NdTiO2N (Pnma) / r2SCAN (remark: 4f levels left out) / theoretical min. direct gap: 1.11 eV
Ho2ZnTiO6 (P21/c) / PBEsol / density: 8.02 g/cm^3
F8Hg3MoO2Ti (P1) / an independent-particle absorption spectrum (r2SCAN, shifted to HSE06's gap) / optical birefringence at 589 nm: 0.672 / index of refraction at 589 nm: 2.08 / theoretical absorption onset relative to the band gap: 0.11 eV
LiAg3Te4 (Pnma) / r2SCAN+rVV10 / magnetic moment per atom: 0.0 μB/atom
CuF$_2$ (No. 61) / r2SCAN / formation energy per atom: -1.8 eV per atom [lab value: CuF2 (monoclinic, P21/c): formation enthalpy = -538.9 kJ/mol (298 K)]
CsZnBO3 (P213) / a calculation of effective masses (r2SCAN on HSE06's structure, without spin-orbit coupling) / mean hole effective mass m$_h$*: 5.97 mₑ / electron density-of-states effective mass: 0.44 mₑ / minimum directional electron effective mass: 0.45 mₑ / effective electron mass m$_n$* in the direction of largest mass: 0.45 mₑ / energy separation to the next conduction band at the CBM: 2.09 eV / DOS effective mass m$_d$* for holes: 17.67 mₑ
Y$_2$CF$_2$ (No. 164) / r2SCAN+rVV10 / formation energy per atom: -2.7 eV per atom
KB$_2$F$_7$ (No. 5) / r2SCAN+rVV10 / formation energy per atom: -3.2 eV per atom
LuPd$_2$Au (No. 131) / r2SCAN / density: 14.13 g/cm^3 / formation energy ΔE$_{cp}$ relative to the most competing phases: 8 meV per atom / atomization energy per atom: 4.90 eV per atom / DOS(E$_F$): 0.24 per eV per atom
3R-GaSe / an independent-particle absorption spectrum (r2SCAN, shifted to HSE06's gap) / optical absorption edge taken at α = 1 μm⁻¹: 2.25 eV / electronic contribution to the relative permittivity at the independent-particle level: 6.79 / spread of the absorption onset energy E$_{onset}$ between polarisations: 1.12 eV / theoretical absorption onset relative to the band gap: 0.27 eV [lab value: GaSe (phase not stated): electronic permittivity = 7 (single crystal, optical dielectric constant)]
LiLu$_2$CuTe$_4$ (No. 11) / HSE06 / theoretical min. direct gap: 1.38 eV
SrSnS3 (Pnma) / r2SCAN / effective hole mass m$_h$* along the direction of largest mass: 32.41 mₑ / energy separation between the highest and second-highest valence bands at the VBM k-point: 0.04 eV / minimum CB to CB+1 separation ΔE$_{min}$ around the CBM: 0.00 eV / minimum VB1–VB2 splitting over states near the VBM: 0.00 eV / absolute CBM offset between spin channels: 0.00 eV / absolute VBM offset between spin channels: 0.00 eV